First-principles data

According to transition-state theory on optB88-vdW//r2SCAN+rVV10, the reaction O-[C3H9Si]* + MoO2Cl2 → O-MoOCl2(O[C3H9Si])* at a full inhibitor layer of (dimethylamino)trimethylsilane (bound by SiMe3(NMe2) + H* → SiC3H9* + C2H7N; 2.7 per nm²) on non-crystalline Al₂O₃ with 7.2 surface OH groups per square nanometer (1.11 nm² supercell, gas pressure 10 Pa) (remark: not checked against measurements; one patch of a glass that a learned potential made; the product can fall back, so it assumes a further step that takes 1 s; the slab has a lower form; with estimated vibrations) has a log10 of the site-normalized net reaction rate in s⁻¹ at 250 °C, with competing channels neglected of -6.3, a log10 of the site-normalized net reaction rate in s⁻¹ at 400 °C, with competing channels neglected of -5.4 and a log10 of the site-normalized net reaction rate in s⁻¹ at 550 °C, with competing channels neglected of -6.7. According to transition-state theory on rev-vdW-DF2//r2SCAN+rVV10, the reaction Si-H* + SiH3(NSi2H6) → Si-SiH3* + disilazane on Si(100)-(2×1):H with one H per dimer atom (1.18 nm² supercell, gas pressure 10 Pa) (remark: this method missed its lab check on sticking probabilities) has a log10 of the site-normalized net reaction rate in s⁻¹ at 150 °C, with competing channels neglected of -15.6, a log10 of the site-normalized net reaction rate in s⁻¹ at 250 °C, with competing channels neglected of -12.8, a log10 of the site-normalized net reaction rate in s⁻¹ at 350 °C, with competing channels neglected of -10.9 and a log10 of the site-normalized net reaction rate in s⁻¹ at 450 °C, with competing channels neglected of -9.5. At the transition-state theory on HSE06-D3(BJ)//r2SCAN+rVV10 level, the reaction O-H* + MoO2Cl2 → O-MoO2Cl* + HCl at a full inhibitor layer of butanethiol (bound by BuSH + OH* → C4H9S* + H2O; 4.1 per nm²), less one molecule per cell, on amorphous MoO₃ with 4.1 OH/nm² (model of the native oxide on Mo) (1.46 nm² supercell, gas pressure 10 Pa) (remark: not checked against measurements; one patch of a glass that a learned potential made; with estimated vibrations) shows a log10 of the site-normalized net reaction rate in s⁻¹ at 250 °C, with competing channels neglected of 0.3, a log10 of the site-normalized net reaction rate in s⁻¹ at 400 °C, with competing channels neglected of 0.2 and a log10 of the site-normalized net reaction rate in s⁻¹ at 550 °C, with competing channels neglected of 0.2. According to transition-state theory on optB88-vdW//r2SCAN+rVV10, the reaction [C4H9S]* + Ru(EtCp)(dmpd) → dmpd* + [C4H9S]Ru(EtCp) (Ru(EtCp)(dmpd) = (2,4-dimethylpentadienyl)(ethylcyclopentadienyl)ruthenium) at a full inhibitor layer of butanethiol (bound by BuSH → C4H9S* + ½ H2; 5.7 per nm²), less one molecule per cell, on clean Ru(0001) (1.57 nm² supercell, gas pressure 10 Pa) (remark: not checked against measurements; a higher saddle may lie on the way; from a constrained structure, not a true saddle; the separated products may be too high; with estimated vibrations) has a log10 of the site-normalized net reaction rate in s⁻¹ at 150 °C, with competing channels neglected of -34.2, a log10 of the site-normalized net reaction rate in s⁻¹ at 250 °C, with competing channels neglected of -27.2 and a log10 of the site-normalized net reaction rate in s⁻¹ at 350 °C, with competing channels neglected of -22.6. At the transition-state theory on r2SCAN+rVV10 level, the reaction [C6H4N3]* + RuO4 → [C6H4N3]O2RuO2* at a full inhibitor layer of benzotriazole (bound by benzotriazole + OH* → C6H4N3* + H2O; 2.1 per nm²) on amorphous SiO2 with 4.1 OH per nm² (1.45 nm² cell, gas at 10 Pa) (remark: not checked against measurements; one patch of a glass that a learned potential made; the product can fall back, so it assumes a further step that takes 1 s; the slab has a lower form; with estimated vibrations) shows a log10 of the site-normalized net reaction rate in s⁻¹ at 150 °C, with competing channels neglected of -1.8, a log10 of the site-normalized net reaction rate in s⁻¹ at 250 °C, with competing channels neglected of -3.7 and a log10 of the site-normalized net reaction rate in s⁻¹ at 350 °C, with competing channels neglected of -5.0. According to transition-state theory on rev-vdW-DF2//r2SCAN+rVV10, the reaction N-H* + ZrCp(NMe2)3 → N-Zr(C5H5)(NMe2)2* + HNMe2 (ZrCp(NMe2)3 = (cyclopentadienyl)tris(dimethylamido)zirconium) on amorphous Si₃N₄ with 4.3×10¹⁴ cm⁻² NH₂ and 4.3×10¹⁴ cm⁻² NH (1.16 nm² supercell, gas pressure 10 Pa) (remark: this method missed its lab check on sticking probabilities; its edge-sharing tetrahedra may be unusually reactive; one patch of a glass that a learned potential made; the slab has a lower form) has a log10 of the site-normalized net reaction rate in s⁻¹ at 150 °C, with competing channels neglected of 0.8, a log10 of the site-normalized net reaction rate in s⁻¹ at 250 °C, with competing channels neglected of -0.2, a log10 of the site-normalized net reaction rate in s⁻¹ at 350 °C, with competing channels neglected of -0.8 and a log10 of the site-normalized net reaction rate in s⁻¹ at 450 °C, with competing channels neglected of -1.3. At the transition-state theory on optB88-vdW//r2SCAN+rVV10 level, the reaction O-[C6H11]* + MoCl5 → O-MoCl4* + [C6H11]Cl at a full inhibitor layer of 3-hexyne (bound by hexyne + H* → C6H11*; 2.7 per nm²), less one molecule per cell, on amorphous TiO2 with 4.1 OH per nm² (1.46 nm² cell, gas at 10 Pa) (remark: not checked against measurements; an unconfirmed saddle; one patch of a glass that a learned potential made; the separated products may be too high; with estimated vibrations) shows a log10 of the site-normalized net reaction rate in s⁻¹ at 250 °C, with competing channels neglected of -2.5, a log10 of the site-normalized net reaction rate in s⁻¹ at 400 °C, with competing channels neglected of -2.0 and a log10 of the site-normalized net reaction rate in s⁻¹ at 550 °C, with competing channels neglected of -1.9. According to transition-state theory on r2SCAN+rVV10, the reaction HfI4 → HfI4* (between the inhibitors) at a full inhibitor layer of pyridine (bound by pyridine → C5H4N* + ½ H2; 4.7 per nm²), less one molecule per cell, on clean W(110) (1.48 nm² supercell, gas pressure 10 Pa) (remark: not checked against measurements; from a constrained structure, not a true saddle; the inhibitors move aside, over an unknown barrier; the top may be a constrained point on the way into the layer; with estimated vibrations) has a log10 of the site-normalized net reaction rate in s⁻¹ at 150 °C, with competing channels neglected of 4.0, a log10 of the site-normalized net reaction rate in s⁻¹ at 250 °C, with competing channels neglected of 3.9 and a log10 of the site-normalized net reaction rate in s⁻¹ at 350 °C, with competing channels neglected of 3.9.